Calculated properties

reorganized amorphous Al2O3 surface with F after removal of 5.4 O/nm² and addition of 2 F in place of each, reaction O(surface) + 2 HF(g) → 2 F(surface) + H2O(g), simulation cell with a 1.11 nm² cross-section parallel to the surface by HSE06//r2SCAN+rVV10 (remark: not checked against measurements; a rebuilt layer, which a real surface needn't reach; one patch of a glass that a learned potential made) → coverage-averaged reaction energy, 0 → this coverage -1.29 eV, average reaction energy from 3.6 per nm² to this coverage -1.09 eV